Simulation summary

* monoclinic HfO2(001) between Ti3AlC(001) electrodes, Hf atom (bonded to 5 O at 2.07 to 2.72 Å and 1 C at 2.20 Å; bonded to the added C; 2.7 Å into the monoclinic HfO2(001) from the electrode's outer plane) at C on O's site (1.5 Å outside the electrode's outer plane) in a stack: r2SCAN (remark: one small model of the interface; atoms move off their sites; the stack's own moments are left out) ground-state atoms-in-molecules (AIM) charge on Hf 2.27 e, number of screening electrons drawn onto the core-hole atom in states within roughly 1 eV of the Fermi energy 0.44
* monoclinic gallium oxide, substitutional Tc on the Ga site, charge +2, spin 1, on the Ga site with 6 O at a mean 2.00 Å, about C1 symmetry, nucleus: Ga with 4 O at 1.81 to 1.93 Å, 3.4 Å from the atom with the most spin: DD-PBE0 on HSE06 geometries nuclear quadrupole coupling constant (NQCC) of gallium-69 36.7 MHz, local spin population from Voronoi analysis 0.007 electrons
* C2H4 on the (100) surface of rhodium: rev-vdW-DF2 (remark: this method missed its lab check on binding energies) Gibbs free energy change on adsorption (harmonic) at 200 °C and 10 Pa -0.27 eV, Gibbs free energy change on adsorption (harmonic) at 300 °C and 10 Pa -0.03 eV, Gibbs free energy change on adsorption (harmonic) at 400 °C and 10 Pa 0.20 eV
* HF- and H3O⁺-induced rupture of the Si-O linkage in the Si(C6H5)(OH)2-OSiH3 cluster (a model of a low-k film or a silane monolayer) in aqueous solution, 3 further explicit waters, etchant at 1 mol/L, its parts already together, associative path: ωB97M-V/SMD//B3LYP-D4 (remark: this method missed its lab check) ΔE‡_elec(gas) contribution to ΔG‡ (25 °C) -67.8 kJ mol⁻¹, continuum solvation contribution to the Gibbs energy of activation at 25 °C 54.5 kJ mol⁻¹, zero-point energy contribution to the Gibbs free energy of activation at 25 °C 11.3 kJ mol⁻¹, thermal enthalpy term in the activation free energy at 25 °C -0.8 kJ mol⁻¹, −TΔS‡ at 25 °C 56.2 kJ mol⁻¹
* monoclinic zirconia (#14), chlorine–tantalum defect pair (Cl_O–Ta_Zr), charge 0, spin 1, on the O site with 3 Zr at a mean 2.09 Å, about C1 symmetry, nucleus: Zr with 6 O at 2.03 to 2.26 Å and 1 Cl at 2.61 Å, 3.63 Å from the atom with the most spin: HSE06 (remark: hardly checked against measurements for such a metal; the isotropic part is numerically unsure by about 3 MHz; the isotropic part lacks core polarization) isotropic hyperfine parameter a for zirconium-91 -4.94 MHz
* amorphous Ir50Ta50, melt-quenched, atoms at rest: r2SCAN + Kubo-Greenwood on PBEsol geometries (remark: this method missed its lab check on glasses; a learned potential made the glass) residual electrical resistivity ρ_res 185 micro-ohm cm
* amorphous In-Ga-Zn oxide (In:Ga:Zn = 3:2:1), Zn atom (bonded to 5 O; 3.68 Å from the defect) at an O vacancy (charge +2; the missing O was bonded to 2 In, 1 Ga and 1 Zn; nearest metals In at 2.4 Å, In at 2.5 Å, Ga at 2.6 Å, Zn at 2.9 Å and Zn at 3.0 Å): HSE06 on r2SCAN geometries (remark: such values missed their lab check; a learned potential made the glass) ⁶⁷Zn C_Q 8.3 MHz
* α-cristobalite SiO2(101) with 4.9 single silanols per nm², etch step (*O)3Si(OH) + HF(g) + HF(g) → (*O)3SiF + HF(g) + H2O(g) (HF replacing OH, with a second HF as the proton's relay), 1.63 nm² cell: transition-state theory on rev-vdW-DF2//r2SCAN+rVV10 (remark: r2SCAN+rVV10 missed its lab check on barriers; the products lie above the transition state) log10 of the surface reaction rate constant in s⁻¹ at 25 °C, from the adsorbed state -3.0, log10 of the surface reaction rate constant in s⁻¹ at 250 °C, from the adsorbed state 3.3, log10 of the surface reaction rate constant in s⁻¹ at 600 °C, from the adsorbed state 6.6
* migration of the N atom deeper into Nb at its (110) surface, 1.6 N atoms/nm², from its most stable site on the surface to that up to 2.15 Å deep: rev-vdW-DF2 (remark: this method missed its lab check) overall barrier height excluding zero-point energy 1.25 eV, zero-point vibrational energy (ZPVE) correction to the barrier height -0.02 eV, attempt frequency at 300 °C 6.5e+12 s⁻¹
* the aqueous cleavage of the Si-N bond of SiF2-NH in the ring SiF2NH(SiH2NH)3 (a cluster model of silicon nitride) by HF with H3O⁺, 3 further explicit waters, etchant at 1 mol/L, its parts already together, associative path: ωB97M-V/SMD//B3LYP-D4 (remark: this method missed its lab check) reactant complex (RC) electronic energy relative to infinitely separated reactants -49.1 kJ mol⁻¹, E_el(TS1) − E_el(separated reactants) for Si–F bond formation with 2 H transfers -42.5 kJ mol⁻¹, electronic energy of INT1 (adduct) relative to the isolated reactants -94.9 kJ mol⁻¹, TS2 electronic energy (H transfer, vs. free reactants) -90.3 kJ mol⁻¹, INT2 (adduct) electronic energy relative to infinitely separated reactants -111.4 kJ mol⁻¹, relative electronic energy of the product complex (separated reactants set to zero) -156.7 kJ mol⁻¹
* an O vacancy with added F near the interface of Si4O5N2 on Si(001), 4.7 Å into the amorphous Si4O5N2 from interface 1: HSE06 (remark: one site in one model; the defect moves or rebonds away from this site; its rebonding leaves an atom further out short of a bond; not checked against measurements) E_b (>0 bound) vs. interstitial F at 4.7 Å in a-Si4O5N2, E_F = E_VBM(Si) 2.99 eV
* a shorted capacitor of polar (Pca21) Hf0.5Zr0.5O2 (001) between Ti-ended TiN(111) electrodes, 8 cation planes thick, ordered alloy, rock-salt TiN strained to fit the film, abrupt single-domain model, polarization counted from cubic fluorite, with 1/6 O removed for each outermost cation at its top interface, polarized away from the top interface: r2SCAN+rVV10 (remark: the same calculation in HSE06 missed its lab check; the film became distorted at an interface) electron barrier height for polarization directed toward the interface 0.37 eV
* surface-hydroxylated (0001) α-Al2O3 (areal density of bridging OH = 15.3 nm⁻²), C atom (in a molecule with no bond to the surface; bonded to 3 H and C) of intact adsorbed BuNH2, coverage 0.73 per nm²: HSE06 ΔSCF on r2SCAN+rVV10 geometries (remark: not checked against measurements) core-level C 1s binding-energy shift (relative to C bonded to 3 H and C in gaseous BuNH2) -0.83 eV
* the reaction Al(C2H5)(acac)* → Al(C2H5)* + acac* on Al-terminated NiAl(100), acac: acetylacetonate: RPBE//rev-vdW-DF2 (remark: this method puts whole depositions too far uphill) reaction energy with each species adsorbed separately -0.23 eV
* In-Ga-Zn oxide (amorphous, 1:2:1 metal atomic ratio), In atom (bonded to 5 O at 2.05 to 2.28 Å), defect-free, quenched sample 5: LAK on r2SCAN geometries (remark: such values missed their lab check, which had only other elements; a learned potential made the glass) ¹¹⁵In quadrupole coupling C_Q (eQV_zz/h) 92 MHz
* amorphous InGaO_x (In/Ga = 2/1), In atom (bonded to 5 O; 3.84 Å from the defect) at an O vacancy (charge 0; the missing O was bonded to 2 In and 2 Ga; nearest metals Ga at 1.6 Å, In at 2.1 Å, Ga at 2.2 Å, In at 2.4 Å and Ga at 3.4 Å): r2SCAN (remark: such values missed their lab check, which had only other elements; a learned potential made the glass; the structure isn't a minimum in HSE06) ¹¹⁵In quadrupole coupling C_Q (eQV_zz/h) 140 MHz, η (EFG) 0.58
* H3PO4-induced splitting of Si(OH)2F-OSiH3 (SiO2 model cluster) at its Si–O bond under aqueous conditions, 2 further explicit waters, etchant at 1 mol/L, associative path: ωB97M-V/SMD//B3LYP-D4 (remark: this method missed its lab check) reactant complex (RC) electronic energy relative to infinitely separated reactants -47.7 kJ mol⁻¹, electronic energy ΔE of the first TS (formation of the silicon-oxygen bond) with the isolated reactants as zero -30.2 kJ mol⁻¹, electronic energy of INT1 (adduct) relative to the isolated reactants -43.6 kJ mol⁻¹, TS2 electronic energy (H transfer, vs. free reactants) -8.2 kJ mol⁻¹, INT2 (adduct) electronic energy relative to infinitely separated reactants -13.4 kJ mol⁻¹, TS3 electronic energy (Si-O bond breaks, vs. free reactants) -10.8 kJ mol⁻¹
* Ni2Si (dinickel silicide) (#62), vacancy-mediated aluminum diffusion, on Ni's site, paired with a vacancy of Ni, axes b < a < c: RPBE on r2SCAN geometries (remark: the same calculation in r2SCAN missed its lab check) activation energy for diffusion with a frozen-in vacancy concentration 1.05 eV
* (100) germanium with a 2×1 dimer reconstruction and every dimer atom singly Br-terminated, etch step (*Ge)2(*GeBr)GeBr + F2(g) → (*Ge)2GeBrF + *GeBrF (F2 breaking the Ge-Ge dimer bond), 1.28 nm² cell: r2SCAN+rVV10 ΔZPE for reactant adsorption 0 eV, ΔZPE of reaction, from isolated reactants to product 0.05 eV
* second intermediate in the aqueous oxidation of the Si-Si bond of Si(OH)3-Si(GeH3)3 (a cluster model of SiGe) by peracetic acid, 3 further explicit waters, etchant at 1 mol/L, multistep oxidation; at this point: adduct: B3LYP-D4/C-PCM Si-Si bond distance (bond to the leaving group) 2.367 Å
* the reaction CH3CH(CH3)OH* → CH3CH(CH3)O* + H* on Ru(0001) precovered with 1.9 chd per nm², 1.59 nm² cell, chd: 1,3-cyclohexadiene: rev-vdW-DF2 (remark: this method missed its lab check on clean surfaces' barriers; the clean surface's cell may differ in width) transition-state energy relative to that on the clean surface, both referenced to the gas phase -0.08 eV
* MoO2F2 on NH-precovered Mo(110) (10.7 NH/nm²), 1.12 nm² cell: r2SCAN+rVV10//rev-vdW-DF2 (remark: the same calculation in rev-vdW-DF2 missed its lab check on clean surfaces; the layer rearranges into a higher form than its reference, and a lower one may exist) energy of adsorption (negative = exothermic) -3.17 eV
* gas-phase ligand-exchange TS for Ti(CH3)Cl3 + Al(C2H5)3 → Ti(C2H5)Cl3 + Al(C2H5)2(CH3), singlet path, step 2 of 2: ωB97X-D3(BJ) distance between the Al and C atoms that become bonded in the reaction 1.97 Å, Mayer bond order (MBO) of the Al–C bond created during the reaction 1.03
* Nb_Mo substitutional defect in amorphous Mo2C, mean over sites: RPBE on r2SCAN geometries (remark: not checked against measurements; a learned potential made the glass) site-substitution energy against elemental bulk Nb and Mo -0.40 eV
* In-Ga-Zn oxide (amorphous, 1:1:2 metal atomic ratio), In atom (neighbours O at 2.06, 2.09, 2.11, 2.17 and 2.19 Å; nearest metal Ga at 3.17 Å; 4.07 Å from the defect) at an O vacancy with one H 4.0 Å away (charge 0; as H on metal; the missing O was bonded to 2 In and 2 Zn; the metals nearest to the vacant site are Ga at 1.8 Å, In at 2.0 Å, Zn at 2.1 Å, Zn at 2.8 Å and Zn at 3.3 Å): r2SCAN (remark: not checked against measurements; a learned potential made the glass; this method's Ga and In couplings were 30 to 70% too small in two measured radicals; the isotropic part lacks core polarization; this form is never the stable one in HSE06) ¹¹⁵In Fermi contact hyperfine coupling 61.4 MHz, principal hyperfine parameter A_ii of ¹¹⁵In (smallest in magnitude) 59.6 MHz, ¹¹⁵In A-tensor principal value (middle by absolute value) 59.7 MHz, ¹¹⁵In hyperfine coupling tensor principal component (largest in magnitude) 64.9 MHz
* ZrF4 (β polymorph), (-111) surface, ligand transfer F* + SiBr4 → Br* + SiFBr3, which hands Br to a top Zr atom (originally bonded to 6 F), 1.80 nm² cell: RPBE//r2SCAN+rVV10 (remark: r2SCAN+rVV10 missed its lab check on barriers) intrinsic activation energy (relative to the adsorbed reactant) 1.00 eV, E_TS relative to the separated reactants 1.40 eV, backward barrier from the adsorbed product state 1.12 eV, maximum energy climb along the path through desorption, from any state to a later one 1.40 eV
* missing O atom with 2 H atoms added, near the boundary of amorphous ZrO2 on amorphous Al2O3, 0.1 Å into the amorphous Al2O3 from interface 1: HSE06 (remark: one site in one model; not checked against measurements) E_b (positive = bound) vs. 2 isolated interstitial H atoms 4.7 Å into a-Al2O3, E_F at the CBM of a-ZrO2 -0.04 eV
* zinc blende Al0.67Sc0.33N co-doped with 2.08% Zn and 2.08% Si on the cation sites, stress-free, one quasi-random Al30Sc16SiZnN48 cell: r2SCAN (remark: not checked against measurements) energy relative to the wurtzite-type (B4) structure 98.8 meV per formula unit
* C on O's site with added H near the interface of amorphous Al2O3 on amorphous InGaZnO4, 0.1 Å into the amorphous InGaZnO4 from interface 2: HISS (remark: one site in one model; a metastable level in HSE06; the passivant doesn't stay bonded at the defect; an unsure charge correction; its depth differs with its charge; the same calculation in HSE06 missed its lab check) thermodynamic charge-state transition energy (+2/+1) measured from the valence band top of amorphous InGaZnO4 2.29 eV
* am-HfO2 with a surface OH concentration of 6.7 per nm², F atom (bonded to S; F-S 1.57 Å; one of 2 alike) of intact adsorbed SF4, coverage 0.84 per nm²: r2SCAN ΔSCF on r2SCAN+rVV10 geometries (remark: not checked against measurements; one small patch, and a learned potential made the glass) initial-state part of the F 1s shift (relative to F bonded to S in gaseous SF4, F-S 1.56 Å) -0.18 eV
* gas-phase protolytic ligand exchange between VCl4 and CH3CH(CH3)OH forming V(CH3CH(CH3)O)Cl3 and HCl: r2SCAN-D4//ωB97X-D3(BJ) (remark: the same calculation in ωB97M-V missed its lab check on transition metals' reaction enthalpies) heat of reaction ΔH at 298 K -27.0 kJ mol⁻¹
* luzonite Ga3AlAs4 (P-43m), interstitial Ti, an ordered alloy, in the growth that favours it most, with chemical potentials relative to the elements of -1.32 eV for Ti: r2SCAN with HSE06 band edges (remark: a lower state may be missing; an unsure finite-size correction; not checked against measurements) defect formation energy ΔH_D,q (q = +4, E_F = E_V) 1.88 eV, defect formation energy ΔH_D,q (q = +3, E_F = E_V) 1.66 eV